DFT results

* Mo-Al compound MoAl5 (#167): r2SCAN-L (remark: doubtful: it includes the strain energy of another functional's geometry) energy relative to the P321 structure 3.04 meV/atom